formula & system & theory & d_min(N_ads-Ir_surf) [Å] \\
\hline
N2H4 adsorbed on Ir(111)-(2×2)-O with 0.25 ML O in fcc hollows & undissociated, 0.98 molecules/nm² & RPBE & 2.19 \\